one-shot HSE06 on r2SCAN+rVV10 orbitals and geometries gives an isolated slab with 5 metal-atom layers built from bulk P42/nmc HfO$_{2}$ in the (101) orientation (hkl in the 3.6 × 3.6 × 5.2 Å cell setting, 4 HF/45 Å² adsorbed on each face) (remark: not checked against measurements; the bare film is only metastable; it may have no barrier to the lower form; only metastable) an adsorption energy per HF relative to the bare film (negative if favorable) of -1.476 eV.
r2SCAN on r2SCAN+rVV10 geometries predicts that a free-standing (011) film of 8 cation layers cut from polar orthorhombic (Pca21) ZrO2 (polar axis c, with 1 NH3 taken up on each face per 38 Å² cell) (remark: not checked against measurements; includes the effect of the field from its faces' net charge; the bare film is only metastable; it may have no barrier to the lower form; only metastable) has an adsorption energy per NH$_{3}$ relative to the bare film (negative if favorable) of -1.153 eV.
one-shot HSE06 on r2SCAN+rVV10 orbitals and geometries predicts that an isolated slab with 8 metal-atom layers built from bulk P42/nmc Hf$_{0.5}$Zr$_{0.5}$O$_{2}$ in the (110) orientation (indices based on a 3.6 × 3.6 × 5.2 Å unit cell, layered Hf/Zr ordering, 2 adsorbed H$_{2}$O per face, 26 Å² surface cell) (remark: the same calculation in r2SCAN+rVV10 missed its lab check; the bare film is only metastable; it may have no barrier to the lower form; only metastable) has an adsorption energy per H$_{2}$O relative to the bare film (negative if favorable) of -1.434 eV.